compound  symmetry  system  lab value  method  remark  result
Ni<sub>3</sub>Co<sub>3</sub>Cu<sub>2</sub>  #166  at 10 GPa  -  DFT (PBEsol)  -  density of states within about 0.2 eV of the Fermi level 1.285 states/eV per atom; spin polarisation near the Fermi level -75.06 %; largest spin moment on one atom 1.828 μB
CuRh  #65  at 12 GPa  -  TPSS  -  density of states within about 0.2 eV of the Fermi level 1.187 states/eV per atom; mean Fermi velocity 3.666 10⁵ m/s
CuSiSb2  P4/mmm  -  -  DFT (PBE)  -  density of states within about 0.2 eV of the Fermi level 0.489 states/eV per atom
ZrHf  #221  at 3 GPa  -  DFT (PBEsol)  -  density of states within about 0.2 eV of the Fermi level 1.627 states/eV per atom; mean Fermi velocity 4.180 10⁵ m/s; enthalpy relative to the P-6m2 structure 106.2 meV/atom
HgPbSSe  #25  at 3 GPa  -  PBE+D3  -  density of states within about 0.2 eV of the Fermi level 0.214 states/eV per atom; mean Fermi velocity 7.308 10⁵ m/s
gamma-TiAl  P4/mmm  +2.4% biaxial strain in the (100) plane, other dimensions held  -  DFT (PBE)  -  density of states within about 0.2 eV of the Fermi level 0.938 states/eV per atom; mean Fermi velocity 3.607 10⁵ m/s; energy relative to the unstrained cell 13.43 meV/atom; mean in-plane stress, positive in tension 5.812 GPa
AlB2-type ScB<sub>2</sub>  #191  -1.5% uniaxial strain along [1-100]  -  DFT (PBEsol)  -  density of states within about 0.2 eV of the Fermi level 0.308 states/eV per atom; mean Fermi velocity 6.091 10⁵ m/s; energy relative to the unstrained cell 3.869 meV/atom; uniaxial stress, positive in tension -7.794 GPa
La2In  P63/mmc  on the lattice of Gd2In  -  LAK  -  density of states within about 0.2 eV of the Fermi level 1.018 states/eV per atom
IrTaO<sub>4</sub>  #65  -  -  r2SCAN meta-GGA  -  density of states within about 0.2 eV of the Fermi level 0.184 states/eV per atom
Ni4Hg3Sn3  P2/m  +1.5% biaxial strain in the (001) plane  -  r2SCAN meta-GGA  -  density of states within about 0.2 eV of the Fermi level 0.472 states/eV per atom
Al<sub>4</sub>HfBa  #216  +2% biaxial strain in the (111) plane  -  DFT (PBE)  -  density of states within about 0.2 eV of the Fermi level 0.719 states/eV per atom; energy relative to the unstrained cell 5.477 meV/atom; mean in-plane stress, positive in tension 2.031 GPa
Cu<sub>2</sub>STe  #156  -  -  WC  -  density of states within about 0.2 eV of the Fermi level 0.735 states/eV per atom
IrMgPb<sub>2</sub>O<sub>6</sub>  #225  -  -  LAK  -  density of states within about 0.2 eV of the Fermi level 0.616 states/eV per atom
Zr2Ta3N5  R-3m  -  -  DFT (PBE)  doubtful  density of states within about 0.2 eV of the Fermi level 0.429 states/eV per atom
ReZrS<sub>2</sub>Te<sub>2</sub>  #187  -  -  optB88-vdW  -  density of states within about 0.2 eV of the Fermi level 0.926 states/eV per atom
PbSiGe<sub>2</sub>  #156  -  -  DFT (PBEsol)  -  density of states within about 0.2 eV of the Fermi level 0.195 states/eV per atom
Al<sub>5</sub>CuW<sub>2</sub>  #123  -  -  r2SCAN meta-GGA  -  density of states within about 0.2 eV of the Fermi level 0.092 states/eV per atom
BiInPt<sub>2</sub>Y  #129  -  -  DFT (PBEsol)  -  density of states within about 0.2 eV of the Fermi level 0.567 states/eV per atom
CeBC  #107  -  -  DFT (PBEsol)  -  density of states within about 0.2 eV of the Fermi level 1.048 states/eV per atom; mean Fermi velocity 2.120 10⁵ m/s
MgCu2-type SrAl2  Fd-3m  -  -  r2SCAN meta-GGA  -  density of states within about 0.2 eV of the Fermi level 0.441 states/eV per atom
Cu6InSn  P4/mmm  on the lattice of Ag6InSn  -  DFT (PBEsol)  doubtful  density of states within about 0.2 eV of the Fermi level 0.392 states/eV per atom
Ni<sub>3</sub>Ta  #225  -  -  DFT (PBEsol)  -  density of states within about 0.2 eV of the Fermi level 1.112 states/eV per atom; mean Fermi velocity 2.605 10⁵ m/s
hexagonal MnSb  -  -  ordered moment = 3.3 μB (NiAs type, powder, for Mn, 293 K, magnetic form factor extrapolated to zero scattering vector, neutron diffraction)  DFT (PBE)  -  density of states within about 0.2 eV of the Fermi level 0.612 states/eV per atom; spin polarisation near the Fermi level -7.95 %; largest spin moment on one atom 3.125 μB
MoFePSb  #6  -  -  r2SCAN meta-GGA  -  density of states within about 0.2 eV of the Fermi level 0.610 states/eV per atom; spin polarisation near the Fermi level -5.25 %; largest spin moment on one atom 1.921 μB
TiZrN  #65  -1% uniaxial strain along [010]  -  DFT (PBE)  -  density of states within about 0.2 eV of the Fermi level 0.531 states/eV per atom; energy relative to the unstrained cell 1.456 meV/atom; uniaxial stress, positive in tension -3.339 GPa
AlMgNi<sub>6</sub>C<sub>2</sub>  #123  +3% biaxial strain in the (001) plane  -  LAK  -  density of states within about 0.2 eV of the Fermi level 0.547 states/eV per atom
WS<sub>2</sub>  -  two-dimensional structure  -  rSCAN  -  density of states within about 0.2 eV of the Fermi level 0.248 states/eV per atom
In  Pm-3m  -  -  DFT-LDA  -  density of states within about 0.2 eV of the Fermi level 0.513 states/eV per atom; mean Fermi velocity 14.02 10⁵ m/s
CaCu5-type Co<sub>5</sub>Y  -  -0.5% biaxial strain in the (10-10) plane  unstrained Co5Y (CaCu5 type, P6/mmm): ordered moment = 1.72 μB (for Co, 3g site, neutron diffraction)  DFT (PBE)  -  density of states within about 0.2 eV of the Fermi level 1.589 states/eV per atom; spin polarisation near the Fermi level -79.19 %; largest spin moment on one atom 1.524 μB; energy relative to the unstrained cell 0.516 meV/atom; mean in-plane stress, positive in tension -1.121 GPa
Mo<sub>2</sub>NbTa  #47  -  -  DFT (PBEsol)  -  density of states within about 0.2 eV of the Fermi level 0.645 states/eV per atom; mean Fermi velocity 6.873 10⁵ m/s
SnCd2Se2Te  P3m1  at 4.5 GPa  -  PW91  -  density of states within about 0.2 eV of the Fermi level 0.149 states/eV per atom
PtCo<sub>2</sub>Si<sub>6</sub>  #164  -  -  r2SCAN meta-GGA  -  density of states within about 0.2 eV of the Fermi level 0.241 states/eV per atom